Q: What does r2SCANh give for KZn₄AsP₂ [P4/mmm, #123]?
A: The formation energy per atom is -0.4 eV per atom.

Q: What does GGA-PBE give for GdBN₂ [R3̄m, #166]?
A: The formation energy per atom is -1.3 eV per atom.

Q: What does r²SCAN give for ThCo₂As₂ [I4/mmm, #139]?
A: The formation energy per atom is -0.7 eV per atom.

Task: estimate the r2SCAN+rVV10 result for Cs₂TaOI₅ [I4mm, #107].
Answer: formation energy per atom -1.4 eV per atom